clean (0001) facet of Ru, reaction HfCp(NMe2)3 → C11H22HfN3* + H* (by C-H scission; HfCp(NMe2)3 = (cyclopentadienyl)tris(dimethylamido)hafnium) at a full inhibitor layer of HCOOH (bound by HCOOH → CHO2* + ½ H2; 7.6 per nm²), at a gas pressure of 10 Pa, in a 1.57 nm² simulation cell; transition-state theory on r²SCAN+rVV10 (remark: not checked against measurements; an unconfirmed saddle; the inhibitors move aside, over an unknown barrier; with estimated vibrations); activation energy of the reaction from the adsorbed state, from the local Arrhenius slope at 250 °C: 0.94 eV; log10(A / s⁻¹) for the reaction from the adsorbed state at 250 °C: 8.4; log10 of the surface reaction rate constant relative to the adsorbed state, k in s⁻¹, T = 250 °C: -0.7; log10 γ (γ = reaction probability per collision) at 250 °C: -10.3
clean (110) facet of Mo, reaction Ru(EtCp)2 → C14H17Ru* + H* (by C-H scission; Ru(EtCp)2 = bis(ethylcyclopentadienyl)ruthenium) at a full inhibitor layer of acetic acid (bound by AcOH → C2H3O* + O* + ½ H2; 3.9 per nm²), at a gas pressure of 10 Pa, in a 1.54 nm² simulation cell; transition-state theory on r²SCAN+rVV10 (remark: not checked against measurements; with estimated vibrations); activation energy of the reaction from the adsorbed state, from the local Arrhenius slope at 250 °C: 1.40 eV; log10(A / s⁻¹) for the reaction from the adsorbed state at 250 °C: 12.9; log10 of the surface reaction rate constant relative to the adsorbed state, k in s⁻¹, T = 250 °C: -0.6; common logarithm of the rate coefficient for the reverse process (per second) at 250 °C: 4.3; log10 γ (γ = reaction probability per collision) at 250 °C: -10.0
OH-terminated amorphous SiO2 (4.1 OH nm⁻²), reaction O-H* + Ru(EtCp)(dmpd) → O-Ru(EtCp)* + Hdmpd (Ru(EtCp)(dmpd) = (2,4-dimethylpentadienyl)(ethylcyclopentadienyl)ruthenium) at a full inhibitor layer of bis(dimethylamino)dimethylsilane (bound by SiMe2(NMe2)2 + H* → SiC4H12N* + C2H7N; 2.1 per nm²), less one molecule per cell,, at a gas pressure of 10 Pa, in a 1.45 nm² simulation cell; transition-state theory on HSE06-D3(BJ)//r²SCAN+rVV10 (remark: not checked against measurements; from a constrained structure, not a true saddle; one patch of a glass that a learned potential made; the reference layer relaxed to a lower form; the slab has a lower form; with estimated vibrations); activation energy of the reaction from the adsorbed state, from the local Arrhenius slope at 250 °C: 1.19 eV; log10 of the surface reaction rate constant relative to the adsorbed state, k in s⁻¹, T = 250 °C: 1.9; common logarithm of the rate coefficient for the reverse process (per second) at 250 °C: 12.1; log10 γ (γ = reaction probability per collision) at 250 °C: -9.1
clean (110) facet of W, reaction IiPr → C9H15N2* + H* (by C-H scission; IiPr = 1,3-diisopropylimidazol-2-ylidene), at a gas pressure of 10 Pa, in a 1.13 nm² simulation cell; transition-state theory on optB88-vdW//r²SCAN+rVV10 (remark: r2SCAN+rVV10 missed its lab check on sticking probabilities); activation energy of the reaction from the adsorbed state, from the local Arrhenius slope at 250 °C: 0.46 eV; log10 of the surface reaction rate constant relative to the adsorbed state, k in s⁻¹, T = 250 °C: 8.2; common logarithm of the rate coefficient for the reverse process (per second) at 250 °C: 4.3; log10 γ (γ = reaction probability per collision) at 250 °C: 0.0
a-Si3N4 surface bearing 4.3 NH2 groups and 4.3 NH groups per nm², reaction N-H* + Ru(EtCp)2 → N-Ru(EtCp)* + EtCpH (Ru(EtCp)2 = bis(ethylcyclopentadienyl)ruthenium) at a full inhibitor layer of CF3COOH (bound by CF3COOH + NH2* → C2O2F3* + NH3; 3.4 per nm²), at a gas pressure of 10 Pa, in a 1.16 nm² simulation cell; transition-state theory on rev-vdW-DF2//r²SCAN+rVV10 (remark: not checked against measurements; its edge-sharing tetrahedra may be unusually reactive; one patch of a glass that a learned potential made; the slab has a lower form; with estimated vibrations); activation energy of the reaction from the adsorbed state, from the local Arrhenius slope at 250 °C: 3.96 eV; log10 of the surface reaction rate constant relative to the adsorbed state, k in s⁻¹, T = 250 °C: -25.2; common logarithm of the rate coefficient for the reverse process (per second) at 250 °C: 3.0; log10 γ (γ = reaction probability per collision) at 250 °C: -39.0
bare TiN(100), reaction [C2H3O2]* + MoO2Cl2 → Cl* + [C2H3O2]MoO2Cl* at a full inhibitor layer of acetic acid (bound by AcOH → C2H3O2* + ½ H2; 5.6 per nm²), 1.78 nm² cell, gas at 10 Pa; transition-state theory on optB88-vdW//r²SCAN+rVV10 (remark: not checked against measurements; from a constrained structure, not a true saddle; the adsorbed precursor is ionized, so this holds only at about one per cell; with estimated vibrations); activation energy of the reaction from the adsorbed state, from the local Arrhenius slope at 400 °C: 1.06 eV; log10 of the surface reaction rate constant relative to the adsorbed state, k in s⁻¹, T = 400 °C: 2.6; log10(r_fwd / s⁻¹) per site at 400 °C, reverse reaction neglected: -4.9
OH-terminated amorphous HfO2 (6.7 OH nm⁻²), reaction O-H* + HfCl4 → O-HfCl3* + HCl at a full inhibitor layer of trimethoxy(phenyl)silane (bound by SiPh(OMe)3 + H* → SiC8H11O2* + CH4O; 2.5 per nm²), less one molecule per cell,, at a gas pressure of 10 Pa, in a 1.19 nm² simulation cell; transition-state theory on rev-vdW-DF2//r²SCAN+rVV10 (remark: not checked against measurements; one patch of a glass that a learned potential made; the reference layer relaxed to a lower form; with estimated vibrations); activation energy of the reaction from the adsorbed state, from the local Arrhenius slope at 250 °C: 1.62 eV; log10 of the surface reaction rate constant relative to the adsorbed state, k in s⁻¹, T = 250 °C: -2.5; common logarithm of the rate coefficient for the reverse process (per second) at 250 °C: 2.3; Ea for desorption of the gaseous product (Arrhenius, 250 °C): 0.30 eV; log10(k_des/s⁻¹) of the gaseous product at 250 °C: 11.3; log10 γ (γ = reaction probability per collision) at 250 °C: -0.5
OH-terminated amorphous Al2O3 (7.2 OH nm⁻²), reaction O-H* + SiH2Cl2 → O-SiH2Cl* + HCl, at a gas pressure of 10 Pa, in a 1.11 nm² simulation cell; transition-state theory on ωB97M-V//r²SCAN+rVV10 (remark: r2SCAN+rVV10 missed its lab check on sticking probabilities; includes a surface proton's move; one patch of a glass that a learned potential made; other bonds change too; the saddle covers only part of the step; the slab has a lower form); activation energy of the reaction from the adsorbed state, from the local Arrhenius slope at 250 °C: 0.16 eV; log10 of the surface reaction rate constant relative to the adsorbed state, k in s⁻¹, T = 250 °C: 11.1
amorphous WO3 with 4.1 OH per nm² (a model of tungsten's native oxide), reaction O-H* + MoOF4 → O-MoOF3* + HF, 1.46 nm² cell, gas at 10 Pa; transition-state theory on optB88-vdW//r²SCAN+rVV10 (remark: r2SCAN+rVV10 missed its lab check on sticking probabilities; an unconfirmed saddle; one patch of a glass that a learned potential made; with estimated vibrations); activation energy of the reaction from the adsorbed state, from the local Arrhenius slope at 250 °C: 0.32 eV; log10 of the surface reaction rate constant relative to the adsorbed state, k in s⁻¹, T = 250 °C: 10.0; log10 γ (γ = reaction probability per collision) at 250 °C: -0.2
clean (111) facet of Cu, reaction Hf(NMe2)4 → C8H23HfN4* + H* (by C-H scission; Hf(NMe2)4 = tetrakis(dimethylamido)hafnium) at a full inhibitor layer of methanethiol (bound by MeSH → CH3S* + ½ H2; 6.1 per nm²), at a gas pressure of 10 Pa, in a 1.48 nm² simulation cell; transition-state theory on rev-vdW-DF2//r²SCAN+rVV10 (remark: not checked against measurements; an unconfirmed saddle; the inhibitors move aside, over an unknown barrier; with estimated vibrations); activation energy of the reaction from the adsorbed state, from the local Arrhenius slope at 250 °C: 1.95 eV; log10 of the surface reaction rate constant relative to the adsorbed state, k in s⁻¹, T = 250 °C: -8.9; log10 γ (γ = reaction probability per collision) at 250 °C: -23.3
amorphous TiO2 with 4.1 OH per nm², reaction O-H* + Mo(cht)(CO)3 → O-Mo(CO)3(cht·H)* (Mo(cht)(CO)3 = tricarbonyl(cycloheptatriene)molybdenum), 1.46 nm² cell, gas at 10 Pa; transition-state theory on optB88-vdW//r²SCAN+rVV10 (remark: r2SCAN+rVV10 missed its lab check on sticking probabilities; one patch of a glass that a learned potential made); activation energy of the reaction from the adsorbed state, from the local Arrhenius slope at 250 °C: 0.64 eV; log10 of the surface reaction rate constant relative to the adsorbed state, k in s⁻¹, T = 250 °C: 5.6; common logarithm of the rate coefficient for the reverse process (per second) at 250 °C: 7.6; log10(r_fwd / s⁻¹) per site at 250 °C, reverse reaction neglected: 1.7